Computed values

crystal, symmetry, case, method, result
γ′-GaNi3, -, (111) surface, DFT-r2SCAN, H2O adsorption energy (r2SCAN) -0.37 eV; NH3 adsorption energy (r2SCAN) -0.80 eV; r²SCAN relative adsorption energy ΔΔE_ads(H2O − NH3) 0.423 eV
Pd5Si, C2/m, -, DFT-PBEsol, net magnetization 0.00 Bohr magnetons per atom
AsInSe, P3m1, "neutral Se vacancy (VSe), Se-rich conditions", DFT-r2SCAN, E_f 1.88 eV
BCsS3Tl2, P21/m, -, r2SCAN+rVV10, minimum swap energy ΔE_swap over pairs of unlike atoms 0.24 eV